Compound; Symmetry; Case; Theory; Remark; Result
orthorhombic Rb2SnTe5; Fmmm, #69; As replacing Te (6-fold site), 1 of 20 replaced; r²SCAN; -; "total magnetization of the cell 1 μ_B; largest local magnetic moment (spin contribution) 0.335 μ_B"
Cu2MnGeS4; Pmn21; neutral S vacancy (site 3 of 3), 32-atom cell; r2SCAN+rVV10; -; "total magnetization of the cell 20 μ_B; largest local magnetic moment (spin contribution) 4.349 μ_B"
monoclinic Sn3O4; P2_1/c, #14; As replacing O (site 1 of 2), 1 of 16 replaced; r2SCAN+D3(BJ); doubtful: the moment doesn't fit the electron count, so bands are partly filled on this k-mesh; "total magnetization of the cell 0.852 μ_B; largest local magnetic moment (spin contribution) 0.179 μ_B"
monoclinic Cd5ZnS3Se3; Cm, #8; neutral Cd vacancy (site 2 of 5), cell size N_atoms = 24; r2SCAN+rVV10; doubtful: the moment doesn't fit the electron count, so bands are partly filled on this k-mesh; "total magnetization of the cell 1.561 μ_B; largest local magnetic moment (spin contribution) 0.294 μ_B"
chalcopyrite CuGaTe2; -; Hf replacing Ga, 1 of 8 replaced; r²SCAN; -; "total magnetization of the cell 1 μ_B; largest local magnetic moment (spin contribution) 0.481 μ_B"
Na2AcYS4; P2/m; neutral Ac vacancy, 32-atom cell; GGA-PBEsol; -; "total magnetization of the cell 2.999 μ_B; largest local magnetic moment (spin contribution) 0.347 μ_B"
cubic BaSnO3; Pm-3m, #221; Ce replacing Ba, 1 of 8 replaced; r²SCAN; doubtful; "total magnetization of the cell 1.452 μ_B; largest local magnetic moment (spin contribution) 1.057 μ_B"
rhombohedral MgLa2GeO6; R-3, #148; Zr replacing La, 1 of 6 replaced; r2SCAN+D3(BJ); -; "total magnetization of the cell 1 μ_B; largest local magnetic moment (spin contribution) 0.469 μ_B"
L12 TiCo3; -; Bi replacing Ti, 1 of 8 replaced; WC; doubtful; total magnetization of the cell 18.52 μ_B
In2GaP2As; Cm; Pb substituting for In (next to 1 As and 3 P), 1 in 12; r²SCAN; doubtful; "total magnetization of the cell 0.223 μ_B; largest local magnetic moment (spin contribution) 0.029 μ_B"
rhombohedral SrAg6F8; R-3, #148; neutral Ag vacancy, cell size N_atoms = 30; vdW-DF-cx; -; "total magnetization of the cell 0.973 μ_B; largest local magnetic moment (spin contribution) 0.162 μ_B"
BaIrF6; R-3m; K substituting for Ba, 1 in 8; r²SCAN; -; "total magnetization of the cell 9 μ_B; largest local magnetic moment (spin contribution) 0.721 μ_B"